HSE06 on r2SCAN+rVV10 geometries gives Ruddlesden-Popper Sr5Ti4O13 with 1 Ba for Sr in 2 formula units (stress-free, space group Amm2) (remark: not checked against measurements; its symmetry isn't settled) a computed energy band gap of 3.28 eV.
DD-PBE0 on r2SCAN+rVV10 geometries predicts that the 8-formula-unit SrZrO$_3$ perovskite supercell with 1 Ge substituted for Zr (stress-free, space group P-1) (remark: not checked against measurements) has a computed energy band gap of 5.81 eV.
HSE06 on r2SCAN+rVV10 geometries gives a 5L MoSe$_2$ stack with AbA BcB CaC BcB CaC stacking (sites lettered from the bottom, anions in capitals) (remark: not checked against measurements) a computed energy band gap of 1.51 eV.
HSE06 on r2SCAN+rVV10 geometries predicts that Ti-doped antipolar orthorhombic Pbca HfO$_2$ with 12.5% of the cation sites occupied by Ti (clamped to the polar phase's (111) plane at 0% biaxial strain, in its own lowest orientation, one quasi-random Hf28Ti4O64 cell) (remark: not checked against measurements) has a computed energy band gap (counting any defect levels) of 4.59 eV.